Simulation summary

At the r2SCAN level, Ti3N2 (R-3c) shows a magnetic moment of 0.00 μB per atom.
At the r2SCAN level, HgBeSi2N4 (I-4) shows a magnetic moment of 0.00 μB per atom.
According to r2SCANh, Li3AsO4 (Pmn2_1) has a magnetic moment of 0.00 μB per atom.
According to r2SCAN, ScNi2B2C (I4/mmm) has a magnetic moment of 0.00 μB per atom.
According to HSE06, Tb7RhBr12 (R-3) (remark: 4f moments left out) has a magnetic moment of 0.00 μB per atom.
According to HSE06+D3, Zr3O3N2 (Cmcm) has a magnetic moment of 0.00 μB per atom.
According to r2SCAN, NaPt3Be2 (P4/mmm) has a magnetic moment of 0.00 μB per atom.
According to HSE06+D3, Lu2TiO5 (Cmcm) has a magnetic moment of 0.00 μB per atom.
According to r2SCAN, Sc3CuAl3Ge2 (P-62m) has a magnetic moment of 0.00 μB per atom.
At the r2SCAN level, Y4RuCd (F-43m) shows a magnetic moment of 0.00 μB per atom.
At the r2SCAN level, TiAs (P63/mmc) shows a magnetic moment of 0.00 μB per atom.
According to r2SCAN, CuGa3 (Immm) has a magnetic moment of 0.00 μB per atom.
At the r2SCAN level, Ba2Ag3In (Cm) shows a magnetic moment of 0.00 μB per atom.
According to r2SCAN, Ca2NiRh4B4 (Fmmm) has a magnetic moment of 0.00 μB per atom.
According to LDA, Ba4Sr8Ca (R-3m) has a magnetic moment of 0.00 μB per atom.
According to r2SCAN, MgSiAsP (I2_12_12_1) has a magnetic moment of 0.00 μB per atom.